disordered RuO2 layer on Ru(0001), with 3.8 OH per nm² (a model of ruthenium's native oxide) versus amorphous SiO2 with 4.1 OH per nm², initial uptake of tetrakis(ethylmethylamido)hafnium with no inhibitor, precursor at 10 Pa | transition-state theory on r2SCAN+rVV10 (no better than guessing on published processes) (remark: this method missed its lab check on sticking probabilities; first steps on ideal surfaces, not a film's selectivity; one patch of a glass that a learned potential made; the slab has a lower form; this approach missed its lab check on selectivity; uptake on SiO2 may be too high; uptake on oxidised Ru may be too high) | orders of magnitude in uptake-rate ratio, oxidized Ru over SiO2, at 150 °C 0.0 | orders of magnitude in uptake-rate ratio, oxidized Ru over SiO2, at 250 °C 0.0 | orders of magnitude in uptake-rate ratio, oxidized Ru over SiO2, at 350 °C 0.0